DFT results

Task: estimate the rVV10 result for TiVMoSnS8 (No. 10) (remark: doubtful: the cell and its end members may not have kept one structure).
Answer: mixing enthalpy with respect to P2/m TiV2SnS8 and P2/m TiMo2SnS8 -1.972 meV atom⁻¹

Q: What does vdW-DF-cx give for Ta2Nb2CN3 (No. 25)?
A: The electronic density of states near the Fermi level (within about 0.2 eV) is 0.414 states/eV per atom.

Q: What does revPBE0 give for Ge2N2O (Cmc21) (+1% uniaxial strain along [010])?
A: The computed energy band gap is 5.2 eV.

Task: estimate the BLYP result for AlVO4 (No. 216) (remark: without LO-TO splitting).
Answer: highest-frequency Γ mode without LO–TO splitting 1004 cm^-1

Task: estimate the HSE06 result for ordered CsNa0.5Li0.5Te0.25Se0.75 (No. 42).
Answer: lowest zone-centre optic mode frequency (negative when imaginary) 32.07 cm^-1

Task: estimate the PBEsol result for InHgF3 (No. 221) (remark: doubtful).
Answer: hole effective mass (harmonic mean over directions) 0.793 m_0

Q: What does PBEsol+D3(BJ) give for BiTeF (No. 156) (remark: doubtful: it relaxed to a cell whose proportions differ from the given one's by over 8%; without LO-TO splitting)?
A: The highest-frequency Γ mode without LO–TO splitting is 197 cm^-1.

Task: estimate the r2SCAN result for MgRh5 (P-62m) (on the lattice of MgCu5).
Answer: average nearest-neighbor distance 2.586 Å and mean distance between the rhodium site and the 12 closest atoms 2.603 Å

Q: What does HSE06 give for MoPtS3Te (P3m1)?
A: The computed energy band gap is 0.0 eV.

Q: What does MACE-MPA-0 (machine-learned potential) give for TiSiC2 (No. 186) (biaxial ε_∥ = -1.5%, (10-10) plane)?
A: The total energy per atom referenced to zero strain is 3.540 meV atom⁻¹ and the ⟨σ_∥⟩ (tension positive) is -3.388 GPa.

Task: estimate the MACE-MPA-0 (machine-learned potential) result for ScTiRe4 (No. 216).
Answer: V/N 17 Å³/atom

Task: estimate the PET-OMat-S+D3(BJ) (machine-learned potential) result for chalcopyrite MgSiAs2 (I-42d) (-3% biaxial strain in the (110) plane).
Answer: V/N 23 Å³/atom

Task: estimate the HSE06+BSE result for RbScCdBr6 (No. 149).
Answer: electron–hole binding energy of the lowest direct excitonic state 1.385 eV, optical gap (lowest bright exciton) 2.985 eV and BSE refractive index at 589 nm 2.014

Task: estimate the PBEsol+D3(BJ) result for CdHg3Te4 (P-43m) (remark: doubtful: it includes the strain energy of another functional's geometry).
Answer: mixing enthalpy with respect to F-43m CdTe and F-43m HgTe 2.978 meV atom⁻¹

Task: estimate the SevenNet-0 (machine-learned potential) result for CuSiAsTe (No. 160).
Answer: lowest zone-centre optic mode frequency (negative when imaginary) 42.58 cm^-1

Task: estimate the SevenNet-0 (machine-learned potential) result for TiPtAl5 (No. 123).
Answer: bulk modulus 109 GPa